Task: estimate the HSE06-D3(BJ)//r²SCAN+rVV10 result for diethyl disulfide adsorbed on a-SiO2 with a surface OH coverage of 4.1 per nm² (1.45 nm² cell) (remark: not checked against measurements; one patch of a glass that a learned potential made; the slab has a lower form).
Answer: molecular ΔE_ads (negative for binding) -1.19 eV